[r²SCAN] K3Ag2F7 (#68): absorption cross section per unit volume of a small sphere in water from 400 to 700 nm = 7.4 μm²/μm³, absorption cross section per unit volume of a small sphere in water from 700 to 1350 nm = 53 μm²/μm³